Calculated properties

Within DD-PBE0 on HSE06 geometries, Zr-site Sc (Sc_Zr) in monoclinic ZrO2 (charge 0, spin 1/2, about C1 symmetry, nucleus: Sc with 7 O at 2.06 to 2.35 Å, part of the defect, 2.2 Å from the atom with the most spin) (remark: transition-metal guests' couplings missed their lab check; a lower, rearranged state exists) is found to have an isotropic ⁴⁵Sc hyperfine coupling a of -11.7 MHz and an axial ⁴⁵Sc hyperfine coupling b (A∥ = a + 2b) of -0.31 MHz.